First-principles data

bare tetragonal W2N(001), of the β-Mo2N type, etch step *W + *NH2 + HF(g) → *W-F + NH3(g) (HF turning NH2 into NH3; once the site has reacted with 2 HF), 1.46 nm² cell by r2SCAN+rVV10 (remark: the surface is metastable, as it has a lower form) -> length of the newly formed W-F bond in the product 1.92 Å